Simulation summary

Q: What does r2SCAN meta-GGA give for Ag₂ScZn₉ in R3̄m?
A: The 3d-projected local density of states at the Fermi level per eV per scandium atom is 0.91, the 4d-projected local density of states at the Fermi level per eV per silver atom is 0.037 and the 3d-projected local density of states at the Fermi level per eV per zinc atom is 0.006.

Task: estimate the r2SCAN meta-GGA result for CrCu₂RbS₄ in Ama2.
Answer: DOS at E_F 0.31 per eV per atom